{"compound": "Mg2GeSiN4", "space_group": "Pc", "method": "PBEsol+D3", "hole effective mass (harmonic mean over directions) [m_0]": 1.498}
{"compound": "monoclinic W2MoS3Se3", "space_group": "Cm, No. 8", "system": "free-standing 2D crystal, 1 layer", "method": "PBE+D3(BJ)", "remark": "doubtful", "electron affinity [eV]": 3.83}
{"compound": "FeTeS", "space_group": "Pmn21", "method": "r²SCAN", "volume per atom [Å3/atom]": 17.3}
{"compound": "η-AuSn4", "space_group": "Ccce, No. 68", "system": "(001)-oriented surface, 13.1 Å film", "method": "PBE", "nearest-neighbor distance averaged over all atoms [Å]": 2.836, "extent of the slab's atomic coordinates along the surface normal [Å]": 12.16, "min. internuclear distance [Å]": 2.754}
{"compound": "rhombohedral ordered In0.5Al0.5Sb", "space_group": "R3m, No. 160", "method": "PBEsol", "remark": "doubtful: it includes the strain energy of another functional's geometry", "enthalpy of formation [eV/atom]": -0.08}
{"compound": "orthorhombic BiCrS2Br2", "space_group": "Pmm2, No. 25", "method": "r²SCAN", "density of states within about 0.2 eV of the Fermi energy [states/eV per atom]": 0.171, "degree of spin polarisation around EF [%]": 99.40, "maximum site-projected spin moment [Bohr magnetons]": 3.128}
{"compound": "trigonal ordered Ga0.75Al0.25N", "space_group": "P3m1, No. 156", "method": "PBEsol", "lattice constant a [Å]": 3.164, "cell length c [Å]": 20.55}
{"compound": "LiBO2", "space_group": "P21/c", "system": "(010) surface, 10.9 Å film", "method": "r²SCAN", "E_vac − E_VBM [eV]": 6.75}
{"compound": "InSi2VO8", "space_group": "I-4m2", "system": "neutral V-on-Si antisite (site 1 of 2), 36-atom cell, from the pure elements", "method": "PBE", "E_form [eV]": 0.12}
{"compound": "tetragonal ordered Sc0.5Al0.5N", "space_group": "P4/mmm, No. 123", "system": "(110)-oriented surface, 12.8 Å film", "method": "LDA", "nearest-neighbor distance averaged over all atoms [Å]": 2.071, "extent of the slab's atomic coordinates along the surface normal [Å]": 10.76, "min. internuclear distance [Å]": 1.965}
{"compound": "rhombohedral ZrRuN2", "space_group": "R-3m, No. 166", "system": "(11-20)-oriented surface, 5.0 Å film", "method": "PBEsol", "remark": "doubtful: it includes the strain energy of another functional's geometry", "surface energy [J/m2]": 3.27}
{"compound": "Sc3BTl", "space_group": "Pm-3m", "method": "PBE", "remark": "doubtful", "density of states within about 0.4 eV of the Fermi energy [states/eV per atom]": 0.785}